crystal, space group, system, functional, result
Cu2ZnSiSe2Te2, Fmm2, -2% uniaxial strain along [001], DFT (r2SCAN), d_max from Cu to its first coordination shell 2.537 Å; mean transverse strain ε_trans 0.759 %
CuAlCOCl4, P-1, -, r2SCAN+D3(BJ), d_max from Cu to its first coordination shell 1.801 Å
Cu2GeTe3, Imm2, -, DFT (r2SCAN), d_max from Cu to its first coordination shell 2.566 Å
CuCl3, C2/m, "ε_[001] = -3.6%, uniaxial", r2SCAN+D3(BJ), d_max from Cu to its first coordination shell 2.334 Å; mean transverse strain ε_trans 0.811 %
MgCuO2, Cmme, -3% uniaxial strain along [010], DFT (r2SCAN), d_max from Cu to its first coordination shell 1.994 Å; mean transverse strain ε_trans 1.286 %
Cu2HgGeS2Te2, Fmm2, -, DFT (r2SCAN), d_max from Cu to its first coordination shell 2.574 Å
CuF3, C2/m, -0.8% equibiaxial strain in (001), r2SCAN+D3(BJ), d_max from Cu to its first coordination shell 1.892 Å; (001) out-of-plane strain 0.513 %
Cu2NiSiO4, P2/m, "ε_[001] = -0.8%, uniaxial", hybrid DFT (HSE06), d_max from Cu to its first coordination shell 1.852 Å; mean transverse strain ε_trans 0.279 %
CrCuTe4, P2/m, -1.5% equibiaxial strain in (100), DFT (r2SCAN), d_max from Cu to its first coordination shell 2.550 Å; (100) out-of-plane strain 0.904 %
Cu5In, C2/m, -1.5% equibiaxial strain in (001), DFT (r2SCAN), d_max from Cu to its first coordination shell 2.804 Å; (001) out-of-plane strain 1.202 %
TaRuNiCu, Pmmm, -1.6% biaxial strain in the (001) plane, DFT (r2SCAN), d_max from Cu to its first coordination shell 2.747 Å; (001) out-of-plane strain 1.533 %
Cu2HgSnSe2Te2, Fmm2, -0.5% uniaxial strain along [010], DFT (r2SCAN), d_max from Cu to its first coordination shell 2.559 Å; mean transverse strain ε_trans 0.159 %
PdCu2, C2/m, -1.2% uniaxial strain along [100], DFT (r2SCAN), d_max from Cu to its first coordination shell 2.714 Å; mean transverse strain ε_trans 0.511 %
La2PtCu, Amm2, -1.2% equibiaxial strain in (100), DFT (r2SCAN), d_max from Cu to its first coordination shell 3.148 Å; (100) out-of-plane strain 1.568 %